- thermal ALD of Ru on Ru(10-15) from Ru(2,3-dimethylbutadiene)(CO)<sub>3</sub>, followed by H<sub>2</sub>, doses: 10 Pa for 2 s then 100 Pa for 10 s, with 5 s purges, dmbd: 2,3-dimethylbutadiene: a mean-field microkinetic model on optB88-vdW//rev-vdW-DF2 (worse than guessing on published processes) (remark: this model missed its lab check; every site acts as a step edge in the model; the model has no sink for the precursor's carbon, so any that stays limits growth; self-limited growth, with solid C favoured) net Ru growth per cycle at 300 °C 1.9 atoms/nm², net Ru growth per cycle at 400 °C 1.6 atoms/nm²